First-principles data

We ran vdW-DF2 on Ti substituting for Sb (site 2 of 2) in GeBi2Sb2Te7 (P3m1) (1 in 6) (remark: doubtful: it includes the strain energy of another functional's geometry) and found that its energy of substitution is -0.91 eV. When Au replacing Ag (AuAg) in B11 AgTi (substitution level 1/16) is calculated with DFT (PBEsol), the energy of substitution is -0.63 eV. When Sb substituting for Si (site 2 of 2) in SiO2 (P21) (1 in 12) is calculated with LAK (remark: doubtful: it includes the strain energy of another functional's geometry), the energy of substitution is 6.14 eV. We ran DFT (PBEsol) on Cr substituting for Mo in MoAl5 (R-3c) (1 in 8) (remark: doubtful: it includes the strain energy of another functional's geometry) and found that its energy of substitution is 0.92 eV. When Hg replacing In (HgIn) in ordered In0.25Ga0.75As (No. 38) (substitution level 1/4) is calculated with PET-OMat-S+D3(BJ) (machine-learned potential), the energy of substitution is 0.99 eV. When Cu replacing Ni (CuNi) (12-fold site) in Ni4Ti3 (No. 148) (substitution level 1/16) is calculated with r2SCAN meta-GGA (remark: doubtful: it includes the strain energy of another functional's geometry), the energy of substitution is 0.61 eV. When Ga replacing Cd (GaCd) in Al2CdTe4 (No. 141) (substitution level 1/4) is calculated with MACE-MPA-0 (machine-learned potential), the energy of substitution is 0.11 eV. When Ni substituting for Fe in NaFeO2 (C2/m) (1 in 8) is calculated with DFT (PBE) (remark: doubtful), the energy of substitution is 1.26 eV. When Au replacing Ni (AuNi) (site 1 of 2) in Ni3CoSi8 (No. 65) (substitution level 1/6) is calculated with DFT (PBEsol), the energy of substitution is 2.57 eV. When C replacing N (CN) in 2H-AlN (substitution level 1/24) is calculated with MACE-MPA-0+D3(BJ) (machine-learned potential), the energy of substitution is 3.74 eV. When Ta replacing W (TaW) in Nb2W (No. 164) (+1% equibiaxial strain in (0001) ∥ cubic {111}, replacing 1 in every 9) is calculated with DFT (PBE), the energy of substitution is 0.09 eV. When As replacing S (AsS) (site 2 of 4) in MoTiS4 (No. 160) (substitution level 1/16) is calculated with r2SCAN+D3(BJ), the energy of substitution is 2.44 eV. When Ag substituting for Cd in MgCdZn2O4 (Amm2) (1 in 4) is calculated with r2SCAN meta-GGA, the energy of substitution is 2.69 eV. We ran PBE+D3 on I substituting for S in CuBS2 (I-42d) (1 in 16) (remark: doubtful: it includes the strain energy of another functional's geometry) and found that its energy of substitution is 3.42 eV. When S replacing Ge (SGe) in wurtzite Si0.5Ge0.5 (No. 186) (substitution level 1/18) is calculated with r2SCAN meta-GGA (remark: doubtful: it includes the strain energy of another functional's geometry), the energy of substitution is 1.64 eV. We ran r2SCAN+rVV10 on Si replacing C (SiC) (next to 3 Hf and 3 W) in Al2WHf3C2 (No. 156) (substitution level 1/8) (remark: doubtful: it includes the strain energy of another functional's geometry) and found that its energy of substitution is 2.72 eV.